Simulation summary

| Formula | Symmetry | Case | Functional | Remark | Formation energy [eV] |
|---|---|---|---|---|---|
| orthorhombic Pt₅Ga₃ | Cmmm, No. 65 | neutral platinum-site vacancy (next to 6 Ga and 6 Pt), in the gallium-rich limit, using a cell of 32 atoms | r2SCAN | - | 0.23 |
| Mo2SSe3 | Imm2 | neutral Mo vacancy (next to 2 S and 4 Se), 24-atom cell, from the pure elements | PET-OMat-S+D3(BJ) (machine-learned potential) | - | 5.41 |
| Ga4Al2As5Sb | P3m1 | neutral As interstitial, 36-atom cell, from the pure elements | LDA | doubtful: it includes the strain energy of another functional's geometry | 1.65 |
| L-SbOF | - | neutral hydrogen interstitial defect, 24-atom cell, chemical potentials of the pure elements | LDA | doubtful: it includes the strain energy of another functional's geometry | 1.10 |
| tetragonal GeO | P4/nmm, No. 129 | neutral oxygen-site vacancy, in the germanium-rich limit, using a cell of 32 atoms | r2SCAN+rVV10 | doubtful: the cell's symmetry or starting geometry may have kept it from a lower structure | 2.10 |
| TiZrCN | R3m | neutral Ti vacancy, 28-atom cell, from the pure elements | r2SCAN | - | 5.78 |
| ilmenite-type MnGeO3 | R-3 | neutral Ge vacancy, 40-atom cell, from the pure elements | PBEsol | - | 2.00 |
| monoclinic ordered Ge₀.₇₅Si₀.₂₅O₂ | C2/m, No. 12 | neutral hydrogen interstitial defect, 36-atom cell, chemical potentials of the pure elements | PET-MAD-S 1.6 (machine-learned potential) | doubtful: the cell isn't fully relaxed | 0.73 |
| monoclinic ordered Si₀.₅Sn₀.₅ | Cm, No. 8 | neutral tin-site vacancy (site 5 of 5), in the tin-rich limit, using a cell of 30 atoms | PET-OMAD-S (machine-learned potential) | - | -0.05 |
| tetragonal Pb₂ZrTiO₆ | P4mm, No. 99 | neutral lead-site vacancy (site 2 of 2), 30-atom cell, chemical potentials of the pure elements | LDA | doubtful: it includes the strain energy of another functional's geometry | 5.12 |
| tetragonal RuCoNi₂Si₈ | P4/mmm, No. 123 | neutral silicon interstitial, 24-atom cell, chemical potentials of the pure elements | r2SCAN | doubtful: it includes the strain energy of another functional's geometry | 2.29 |
| rhombohedral GaBAs₂ | R3m, No. 160 | neutral gallium-site vacancy, 28-atom cell, chemical potentials of the pure elements | MACE-MPA-0 (machine-learned potential) | - | 0.98 |
| ReO3-type ScF₃ | - | neutral fluorine-site vacancy, in the scandium-rich limit, using a cell of 32 atoms | MACE-MPA-0 (machine-learned potential) | - | 0.61 |
| hexagonal BaAu₂ | P6/mmm, No. 191 | neutral gold-site vacancy, in the barium-rich limit, using a cell of 36 atoms | r2SCAN | - | -0.29 |
| Nb3WSi8 | Immm | neutral Si vacancy (site 3 of 3), 36-atom cell, from the pure elements | SevenNet-0 (machine-learned potential) | - | 1.13 |
| W4GeSi7 | Amm2 | neutral Si vacancy (site 4 of 5), 24-atom cell, from the pure elements | PBE | - | 2.45 |